## rhombohedral Cr4MgCu2S8 (R-3m), 600 K
DFT (r2SCAN) results
frequency at 50% cumulative lattice thermal conductivity for 100 nm grains: 65 cm-1
frequency at 90% cumulative lattice thermal conductivity for 100 nm grains: 220 cm-1

## monoclinic ScAsO3 (C2/c), 600 K
DFT (r2SCAN) results
frequency at 50% cumulative lattice thermal conductivity for 100 nm grains: 70 cm-1
frequency at 90% cumulative lattice thermal conductivity for 100 nm grains: 271 cm-1

## monoclinic MoErO4F (P21/c), 600 K
DFT (r2SCAN) results
frequency at 50% cumulative lattice thermal conductivity for 100 nm grains: 56 cm-1
frequency at 90% cumulative lattice thermal conductivity for 100 nm grains: 770 cm-1

## LaCrSe3 (Pnma), at 300 K
DFT (r2SCAN) results
frequency at 50% cumulative lattice thermal conductivity for 100 nm grains: 68 cm-1
frequency at 90% cumulative lattice thermal conductivity for 100 nm grains: 128 cm-1

## monoclinic Hf3Sr2S8 (C2/m), 600 K
r²SCAN+rVV10 results
frequency at 50% cumulative lattice thermal conductivity for 100 nm grains: 41 cm-1
frequency at 90% cumulative lattice thermal conductivity for 100 nm grains: 126 cm-1

## trigonal Zn2CaP2 (P-3m1), 600 K
DFT (r2SCAN) results
frequency at 50% cumulative lattice thermal conductivity for 100 nm grains: 74 cm-1
frequency at 90% cumulative lattice thermal conductivity for 100 nm grains: 166 cm-1

## trigonal Zn4MgO5 (P3m1), 300 K
DFT (r2SCAN) results
frequency at 50% cumulative lattice thermal conductivity for 100 nm grains: 114 cm-1
frequency at 90% cumulative lattice thermal conductivity for 100 nm grains: 259 cm-1

## tetragonal Mg2GeS4 (I-42m), 600 K
DFT (r2SCAN) results
frequency at 50% cumulative lattice thermal conductivity for 100 nm grains: 60 cm-1
frequency at 90% cumulative lattice thermal conductivity for 100 nm grains: 202 cm-1